First-principles data

Calculations on I4/mmm Th2N2Te(103) on P-4m2 CdZnTe2(112) [zincblende (110)] with r²SCAN+rVV10 yield a work of separation per unit area of 0.75 J m-2, a shortest distance across the interface of 1.97 Å and an interface dipole of -1.14 eV.
Calculations on hexagonal Zr(0001) on an orthorhombic Sr2PdO3(001) substrate with r²SCAN+rVV10 (remark: this method failed a lab check: work of separation) yield a work of separation per unit area of 2.48 J m-2.
With r²SCAN+rVV10, we obtain for Pm-3m FeNi3(100) on Pnna GeAsSe(001) (remark: this method failed a lab check: work of separation) a work of separation per unit area of 2.18 J m-2.
Calculations on Au(001) on Sr-ended SrHfO3(010) (orthorhombic perovskite structure) with r²SCAN+rVV10 (remark: this method failed a lab check: a work of adhesion's change between two substrates) yield an interface separation energy of 0.85 J m-2, a work of adhesion (capped at twice the metal surface energy) of 0.85 J m-2 and a contact angle of 113 degrees.
With r²SCAN+rVV10, we obtain for cubic InSb(100) on a rhombohedral CuAlO2(01-12) substrate a work of separation per unit area of 0.47 J m-2, a shortest distance across the interface of 2.33 Å and an interface dipole of 0.42 eV.
Calculations on tetragonal Ba2ZnN2(110) on a tetragonal AgInS2(101) substrate with r²SCAN+rVV10 yield a work of separation per unit area of 1.38 J m-2, a shortest distance across the interface of 2.14 Å and an interface dipole of -2.74 eV.
Calculations on Fm-3m TaC(100) on P-3m1 AgScSe2(10-10) with r²SCAN+rVV10 (remark: this method failed a lab check: work of separation) yield a work of separation per unit area of 0.96 J m-2.
With r²SCAN+rVV10, we obtain for P-3m1 SiTe2(10-10) on I-42m Cu2CdGeTe4(110) (remark: this method failed a lab check: work of separation) a work of separation per unit area of 0.62 J m-2.
With r²SCAN+rVV10, we obtain for I-42d CuAlSe2(101) on P63/mmc BN(0001) a work of separation per unit area of 0.22 J m-2, a shortest distance across the interface of 3.30 Å and an interface dipole of 0.06 eV.
Calculations on Co2Si-type Ni2Ge(001) on a cubic Ca(100) substrate with r²SCAN+rVV10 yield a work of separation per unit area of 2.72 J m-2, a shortest distance across the interface of 2.73 Å and a junction contact potential of 2.05 eV.
Calculations on monoclinic AlGa3N4(010) [wurtzite (11-20)] on a cubic FeS2(100) substrate with r²SCAN+rVV10 yield a work of separation per unit area of 2.34 J m-2, a shortest distance across the interface of 2.18 Å and an interface dipole of 0.03 eV.
With r²SCAN+rVV10, we obtain for orthorhombic Ca2SiO4(010) on a tetragonal CuBSe2(101) substrate a work of separation per unit area of 1.33 J m-2, a shortest distance across the interface of 1.38 Å and an interface dipole of -3.20 eV.